Calculated properties

* As3Sb [#6], +0.8% strain applied along the [001] axis: GGA-PBEsol energy relative to the unstrained cell 0.494 meV/atom, uniaxial stress, positive in tension 0.909 GPa
* CsRb5Au2Ge8 [#25], -0.8% biaxial strain parallel to (001): PBE0@PBE (remark: doubtful: the step to a band edge, which was taken from another method's bands, may not hold here) calculated smallest direct gap 2.100 eV
* Pb2BiNbO6 [#123]: GGA-PBE formation energy -1.43 eV/atom
* V3Ni [#223]: MACE-MPA-0 (machine-learned potential) volume 12.6 Å³/atom
* CuCo4AlSe8 [#216], -0.5% strain applied along the [111] axis: GGA-PBEsol calculated band gap 0.23 eV
* Co2PAs [P-6m2]: PET-OMat-S (machine-learned potential) elastic constant C44 94.02 GPa, Poisson's ratio (Hill average) 0.338, longitudinal speed of sound in a polycrystal 6.085 km/s, transverse speed of sound in a polycrystal 3.013 km/s, elastic Debye temperature 429.0 K
* KAgO [#216]: GGA-PBEsol formation energy -0.36 eV/atom
* TlFeW2O8 [#13]: r²SCAN largest spin moment on one atom 4.130 μB
* GeCo [#221], nonmagnetic calculation: r²SCAN (remark: doubtful: it includes the strain energy of another functional's geometry) energy relative to the ferromagnetic start 211.2 meV per Co atom
* GaAlSb2 [#12], +1% biaxial strain parallel to (001): r²SCAN lattice constant a 6.644 Å, lattice constant b 5.059 Å, lattice constant c 6.492 Å, density 6.009 g/cm³, mean distance to the nearest neighbour 2.842 Å, shortest distance from Sb to its first shell of neighbours 2.820 Å
* AuAs3 [P4/mmm]: rSCAN (remark: doubtful) density of states within about 0.2 eV of the Fermi level 0.407 states/eV per atom, mean Fermi velocity 11.55 10⁵ m/s
* Ti2WVO8 [#65]: r²SCAN (remark: not the ground state; doubtful) formation energy -2.87 eV/atom
* Sn2GeSi3N8 [#6]: r²SCAN (remark: doubtful) hole mass (harmonic mean over directions) 1.570 m_e
* BeCd2HgTe4 [#6]: revPBE (remark: doubtful: the cell isn't fully relaxed) formation energy -0.31 eV/atom
* MgCr4Te8 [R-3m]: DFT-LDA (remark: doubtful: it includes the strain energy of another functional's geometry) formation energy -0.08 eV/atom
* V2ZrTi2N5 [Cm]: rev-vdW-DF2 (remark: doubtful: it includes the strain energy of another functional's geometry) formation energy -1.59 eV/atom
* HgV2P4O14 [#2], -3% biaxial strain parallel to (010), zero out-of-plane strain: r²SCAN largest spin moment on one atom 1.824 μB
* Pb2ZrTiO6 [P4mm], P4mm order with 67% unlike pairs: GGA-PBE energy relative to the I4mm order -11.40 meV/atom
* AgIn [#187]: PET-OMat-S (machine-learned potential) formation energy 0.00 eV/atom
* HfZr2In [#225]: WC density of states within about 0.2 eV of the Fermi level 1.440 states/eV per atom, mean Fermi velocity 2.310 10⁵ m/s
* MnAs [#194]: GGA-PBEsol density of states within about 0.2 eV of the Fermi level 0.725 states/eV per atom, mean Fermi velocity 3.298 10⁵ m/s, spin polarisation near the Fermi level -16.13 %, largest spin moment on one atom 2.507 μB [experiment: ordered moment = 3.5 μB (NiAs type, powder, for Mn, 130 K, magnetic form factor extrapolated to zero scattering vector, neutron diffraction)]
* Ge5SiN8 [#166], +0.75% biaxial strain parallel to (11-20): PET-MAD-S 1.6+D3(BJ) (machine-learned potential) volume 9.6 Å³/atom
* TaVNb2S10 [#8]: PET-OMAD-S (machine-learned potential) (remark: without LO-TO splitting) highest zone-center phonon 496 cm-1
* BaSrF4 [P4/mmm], +1% biaxial strain in the (100) plane: GGA-PBE static dielectric constant 9.0